Computed values

An O atom (bonded to 3 Ga; 2.46 Å from the defect) at an O vacancy (charge 0; the missing O was bonded to 2 In and 2 Ga; nearest metals Ga at 1.8 Å, In at 1.8 Å, Ga at 2.2 Å, In at 2.8 Å and Ga at 3.5 Å) in amorphous In-Ga-O with In:Ga = 1:2 was studied in HSE06 on r²SCAN geometries (remark: such values missed their lab check; a learned potential made the glass; includes a lasting rearrangement of the glass), where its C_Q (e²qQ/h) of ¹⁷O equals 3.50 MHz.

Within vdW-DF2, C₂H₆/H(1 ML, fcc)/Ru(0001) (non-dissociative adsorption, θ = 0.99 nm⁻²) (remark: not checked against measurements) is found to have an adsorption energy (negative if bound) of -0.20 eV.